Calculated properties

antimony telluride, recoil event initiated on the tellurium sublattice, tetradymite structure, PKA bonded to 6 Sb, 140-atom supercell at 0 K, r2SCAN+rVV10 lattice constants, recoil direction [0.66 -1 0.34 -0.02], 48° off the nearest bond direction, impact parameter 0.9 Å to the Te atom 4.2 Å ahead, single trajectory at a PKA energy of 15.7 eV / r2SCAN (remark: not checked against measurements) / highest potential energy of any trajectory frame, referenced to the ideal crystal: 11.90 eV
cubic boron nitride in No. 216, recoil event initiated on the boron sublattice, E_PKA = 97.2 eV, one run, T = 0 K, 184 atoms, CN = 4 (N), initial velocity along [-1 0.15 0.55], 46° off the PKA→bonded neighbor vector, impact parameter b = 0.7 Å to N 2.9 Å ahead / r2SCAN (remark: not checked against measurements) / highest potential energy of any trajectory frame, referenced to the ideal crystal: 80.70 eV